Computed values

At the PET-OMAD-S (machine-learned potential) level, Pt2GeSi (#26) (shear strain of +1.5% between the [100] and [001] directions) shows an energy relative to the unstrained cell of 0.514 meV/atom and a shear stress of 0.721 GPa. According to MACE-MPA-0 (machine-learned potential), Pt3Zn3Sn2 (#25) (+2% uniaxial strain parallel to [100]) has an energy relative to the unstrained cell of 0.684 meV/atom and a uniaxial stress, positive in tension of 0.651 GPa.